Simulation summary

At the LDA level, rutile TiO₂ with 1 Sc_Ti and 1 Li_i per 16-f.u. cell (lowest-energy config. found, stress = 0, SG P1, ideal rutile axes, a ≤ b) (remark: the same calculation in r2SCAN+rVV10 missed its lab check; the rutile cell can't hold a distortion that may lower it; undoped rutile TiO2 comes out much too soft) shows a frequency of the soft mode polarized along a of 126 cm-1, a soft-mode frequency ω_s in the b direction of 126 cm-1, an ω_soft (E ∥ c) of 146 cm-1, a fraction of the a-axis ionic permittivity due to the soft mode of 0.10, a soft-mode fraction of the ionic dielectric constant along b of 0.16 and a relative weight of the soft mode in the phonon part of the permittivity (E ∥ c) of 0.31.
According to LDA, Ruddlesden-Popper Sr4Hf3O10 ((001) film at -2% biaxial strain, space group P21/c, the ideal Ruddlesden-Popper cell's axes a ≤ b) (remark: the same calculation in r2SCAN+rVV10 missed its lab check; the Ruddlesden-Popper cell can't hold tilts that may lower it; r2SCAN+rVV10 missed a lab check of how strain shifts anatase's soft mode) has a frequency of the soft mode polarized along a of 106 cm-1, a soft-mode frequency ω_s in the b direction of 106 cm-1, an ω_soft (E ∥ c) of 250 cm-1, a fraction of the a-axis ionic permittivity due to the soft mode of 0.15, a soft-mode fraction of the ionic dielectric constant along b of 0.15 and a relative weight of the soft mode in the phonon part of the permittivity (E ∥ c) of 0.45.